A substitutional ruthenium impurity at the titanium site (RuTi) in rutile titanium dioxide (P42/mnm) (charge +1, spin 3/2, about D2h symmetry, nucleus: Ru with 6 O at 1.92 to 1.96 Å, part of the defect and with the most spin) was studied in HSE06 (remark: transition-metal guests' couplings missed their lab check; the orbital term is left out, and may be large), where its isotropic hyperfine coupling constant a_iso for ruthenium-101 equals 68.9 MHz and its axial HFC constant b for Ru-101 (A_parallel = a + 2b) equals 1.03 MHz.